Computed values

Task: estimate the PBEsol result for Ge4SSe2Te [Pm] (+3% uniaxial strain along [001]) (remark: doubtful).
Answer: harmonic mean of the directional hole effective masses 0.488 m_e

Q: What does PBEsol+U give for titanium yttrium tantalum oxide (TiYTa2O8) [C2] (remark: doubtful)?
A: The harmonic mean of the directional hole effective masses is 6.055 m_e.

Q: What does PBE give for Li2Co3NbO8 [R-3m] (-2% uniaxial strain along [1-100]) (remark: doubtful)?
A: The harmonic mean of the directional hole effective masses is 2.587 m_e.

Task: estimate the PBEsol result for SnGeSi8C10 [Pm] (+3.6% shear strain between [001] and [010]).
Answer: harmonic mean of the directional hole effective masses 0.615 m_e, energy difference ΔE with respect to the unstrained lattice 5.999 meV per atom and shear component of the stress tensor 4.838 GPa

Q: What does PBEsol give for a sheet of BiSbTe3 (+3% biaxial strain in its plane) (remark: doubtful)?
A: The harmonic mean of the directional hole effective masses is 0.343 m_e.

Task: estimate the vdW-DF-cx result for bronze-phase titanium dioxide (remark: doubtful).
Answer: harmonic mean of the directional hole effective masses 3.972 m_e
Experiment gives TiO2 (anatase, I41/amd) a hole mass of 0.8 m_e (298 K).

Q: What does PBE give for yttrium scandate (YScO3) [P63/mmc] (biaxially strained by +3% in the (0001) plane) (remark: doubtful)?
A: The harmonic mean of the directional hole effective masses is 0.940 m_e.

Task: estimate the PBEsol result for YZnGaO4 [R3m] (-0.8% biaxial strain in the (10-10) plane) (remark: doubtful).
Answer: harmonic mean of the directional hole effective masses 1.607 m_e

Q: What does PBE give for ordered In1.5Ga0.5O3 [R3] (+1.5% [11-20]/[0001] shear strain) (remark: doubtful)?
A: The harmonic mean of the directional hole effective masses is 1.650 m_e.

Q: What does GLLB-SC give for tantala (Ta2O5) [Cmmm]?
A: The harmonic mean of the directional hole effective masses is 2.657 m_e.

Q: What does mBJ give for ordered MgS0.25Se0.25Te0.5 [P3m1]?
A: The harmonic mean of the directional hole effective masses is 0.658 m_e.

Q: What does LDA give for protoenstatite (magnesium metasilicate) (+2.4% biaxial (001) strain at constant perpendicular cell length)?
A: The harmonic mean of the directional hole effective masses is 2.574 m_e, the energy difference ΔE with respect to the unstrained lattice is 9.775 meV per atom and the average in-plane stress (tensile positive) is 6.184 GPa.